Within RPBE//rev-vdW-DF2, (CH3)2NNH2* → CH3N(CH2)NH2* + H* on Mo(110) precovered with 5.3 Br/nm² (slab cell with a surface area of 1.12 nm²) is found to have an energy of the transition state less that on the clean surface, both relative to the gas of 0.97 eV. Within HSE06 on r²SCAN geometries, Au on Si's site at the perfect 60° dislocation in Si (Fd-3m, No. 227) (Burgers vector 1/2⟨110⟩, line along ⟨110⟩, glide plane (111), core structure: glide set, with a 5/7 ring and its core atoms paired along the line, one defect per 15.4 Å of line) (remark: the same calculation in r2SCAN missed its lab check) is found to have a binding energy to the dislocation (positive if they attract, Fermi level 0.23 eV above the valence band) of 2.03 eV and a binding energy to the dislocation (positive if they attract, Fermi level 0.73 eV above the valence band) of 1.68 eV. Within binary-encounter-Bethe (BEB) theory on G0W0 levels//ωB97X-D3(BJ), gaseous Sn(OH)(acac) (name: (acetylacetonato)(hydroxo)tin) (remark: not checked against measurements) is found to have a total electron-impact ionization cross section at 10 eV of 0.217 Å², a total electron-impact ionization cross section at 12 eV of 1.13 Å², a total electron-impact ionization cross section at 15 eV of 3.08 Å², a total electron-impact ionization cross section at 20 eV of 7.56 Å², a total electron-impact ionization cross section at 30 eV of 14.2 Å² and a total electron-impact ionization cross section at 50 eV of 19.9 Å². Within PBEsol on r²SCAN geometries, interstitial Rh (Rh(i)) diffusion in Ti2AlN (P6_3/mmc, No. 194) (remark: not checked against measurements) is found to have a migration barrier (within the (001) plane) of 0.27 eV, a upper bound on the migration barrier (in all three dimensions) of 8.25 eV and a solution energy at the highest saddle (against bulk Rh) of 1.16 eV. a vacant O site near the amorphous Al2O3/monolayer MoS2 interface (4.4 Å from interface 1 in a-Al2O3, coordinated by 3 Al) was studied in TASK (remark: one site in one model; shallow levels aren't counted; includes a wider rearrangement of the stack; a lower structure may be missing), where its stable charge across the gap of monolayer MoS2 equals 2 e. The band of the antisymmetric Hf-O stretch of O bonded to two Hf and Ru (mixed with the antisymmetric Hf-O stretch of O bonded to three Hf and Ru; Ru-C stretch of CH bonded to two C and Ru; one mode per cell) at the reacting site after the step O-H* + RuCp2 → O-Ru(C5H5)* + CpH on hydroxylated monoclinic HfO2(-111), with 2.3 terminal OH and 2.3 bridging OH per nm² (1.3 nm² cell) was studied in PBEsol (remark: such values missed their lab check in r2SCAN+rVV10; the product may have lower forms; less sure, as it couples to atoms that were held), where its harmonic wavenumber equals 425 cm-1. an interface-adjacent O interstitial in the Al2O3/Al0.25Ga0.75N(0001) heterostructure (3.8 Å into a-Al2O3, interface 1 = Ga-face (0001) Al0.25Ga0.75N in contact with Al2O3, 2 Al + 1 O bonding in the 0 charge state, 3 Al bonding in the -2 charge state) was studied in TASK (remark: one site in one model; a metastable level in HSE06; the same calculation in HSE06 missed its lab check), where its transition level above valence band of Al0.25Ga0.75N (0/-1) equals 0.85 eV and its transition level above valence band of Al0.25Ga0.75N (-1/-2) equals 0.74 eV. Within r2SCAN, an O atom (bonded to 1 Ga and 3 Zn; 3.07 Å from the defect) at an O vacancy holding one H (charge -1; as H on metal; the missing O was bonded to 4 Zn; nearest metals Zn at 1.7 Å, Zn at 2.0 Å, Zn at 2.3 Å, Zn at 2.7 Å and Zn at 3.3 Å) in amorphous Ga-Zn mixed oxide with a molar Ga-to-Zn ratio of 1:2 (remark: such values missed their lab check; a learned potential made the glass; it may ionize in a larger cell; metals trap two of the electrons, and in HSE06 such forms are almost never as stable as charge +1; includes a lasting rearrangement of the glass) is found to have a quadrupole coupling C_Q of ¹⁷O of 1.77 MHz and a field-gradient asymmetry η of 0.79. Within rev-vdW-DF2 on r²SCAN+rVV10 geometries, one He atom in Ta3N5 (amorphous) (lowest-energy interstitial site of one cell, centre 2.53 Å from the nearest pristine host atom, shortest contact with the host He···N 2.57 Å) (remark: not checked against measurements; a learned potential made the glass) is found to have a solution energy (from the free gas, negative if bound) of 0.29 eV. Within harmonic transition-state theory on optB88-vdW//rev-vdW-DF2, the reaction Ir(CH2CHCHCH2)(Cp)* → Ir(CH2CHCHCH2)* + (Cp)* on Ir(211) precovered with 7.7 CO per nm² (1.82 nm² cell) (remark: the same calculation in rev-vdW-DF2 missed its lab check on clean surfaces' barriers; the barrier may be too high, as the path starts above the reactants' lowest state; DFT didn't follow the whole path; may be too fast, as any rise to the separated fragments isn't counted) is found to have a log10 of the forward rate constant in s⁻¹ (200 °C) of -8.9, a log10 of the forward rate constant in s⁻¹ (300 °C) of -5.2, a log10 of the forward rate constant in s⁻¹ (400 °C) of -2.6 and a log10 of the reaction probability per collision from the gas (300 °C, if the layer doesn't block it) of -0.1. the reaction Rh(EtCp)(CO)2* → Rh(cyclo[C(CHCH3)CHCHCHCH])(CO)2* + H* on Rh(111) precovered with 10.2 H per nm² (slab cell with a surface area of 1.57 nm²) was studied in r²SCAN+rVV10//rev-vdW-DF2 (remark: the same calculation in rev-vdW-DF2 missed its lab check on clean surfaces' barriers; the slab's lower magnetic state isn't used), where its activation barrier from the adsorbed reactant equals 0.52 eV, its energy of the transition state relative to the gas-phase reactant equals -3.11 eV and its energy of the transition state less that on the clean surface, both relative to the gas equals 0.28 eV. the gas-phase protolysis Ti(CH3O)3F + CH3OH → Ti(CH3O)4 + HF was studied in PW6B95-D3(BJ)//ωB97X-D3(BJ) (remark: the same calculation in ωB97M-V missed its lab check on activation energies; the saddle lies below the separated products), where its activation enthalpy at 298 K (from separated reactants, singlet path) equals 20.9 kJ/mol. Within HSE06 ΔSCF on r²SCAN+rVV10 geometries, a Cl atom (in ClH2Si; bonded to Si, and to Al of the surface) of reacted SiH2Cl2 (split into ClH2Si (on Al and F) and Cl (on Al)) on AlN(0001) with 0.75 F per top-layer Al atom (adsorbed at a surface density of 1.00 × 10¹⁴ per cm²) (remark: its lab check passed, but had no case like this; the slab has an unscreened polarization field; the slab's own field lowers the top's lines by roughly 0.55 eV against the substrate's; other products may be lower) is found to have a core-level Cl 2p3/2 binding energy (from the vacuum level of the adsorbate-free surface, calibrated to one measured line) of 207.14 eV. Within HSE06, W incorporated on the C sublattice (W(C)) in 4H-SiC (4H polytype, hexagonal C site, charge state +2, W relaxed off-center, resembling a vacancy-interstitial pair) (remark: from a small supercell, whose images affect the defect strongly) is found to have a distance from W to C (the 3rd to 4th nearest C among the neighbors of W and of its starting site) of 2.38 Å, a stretching force constant between W and C (the 3rd to 4th nearest C among the neighbors of W and of its starting site) of 4.3 eV/Å², a distance from W to Si (the 4th to 5th nearest Si among the neighbors of W and of its starting site) of 2.46 Å, a stretching force constant between W and Si (the 4th to 5th nearest Si among the neighbors of W and of its starting site) of 8.9 eV/Å², a distance from W to Si (the 6th nearest Si among the neighbors of W and of its starting site) of 3.29 Å and a stretching force constant between W and Si (the 6th nearest Si among the neighbors of W and of its starting site) of -2.6 eV/Å². Within r²SCAN+rVV10, the reaction Si-C + CH3OH → Si-OCH3 + H-C of one molecule with one Si-C bond in amorphous SiOCN with 11 at.% H (Si40O40N18C10H14 model) (at one 1.91 Å bond picked for a low transition state, with the attacked Si bonded to 1 O and 3 C, and the leaving C to 4 Si at angles of 106°, 107° and 122° to the bond, with the molecule beside it, before it reacts) (remark: the glass is a bond-switching model) is found to have a distance from the attacked Si to the leaving C of 1.91 Å, a distance from the attacked Si to the molecule's O of 4.30 Å, a distance from the molecule's O to the transferred H of 0.97 Å and a distance from the leaving C to the transferred H of 4.75 Å. Within r2SCAN, a Ga atom (bonded to 4 O; 2.77 Å from the defect) at interstitial H (charge -1; as H on metal; nearest metals Ga at 1.7 Å, In at 1.9 Å, Ga at 2.8 Å, Ga at 3.0 Å and Ga at 3.0 Å) in amorphous In-Ga-Zn oxide (In:Ga:Zn = 2:3:1) (remark: such values missed their lab check; a learned potential made the glass; usually not the lowest form at this charge) is found to have a quadrupole coupling C_Q of ⁷¹Ga of -11.7 MHz and a field-gradient asymmetry η of 0.69.